r2SCAN meta-GGA run on Ti₂Ag(110) surface (I4/mmm), d_slab = 8.1 Å finished: electronic DOS in a window of about ±0.2 eV centered on the Fermi energy = 1.407 states/eV per atom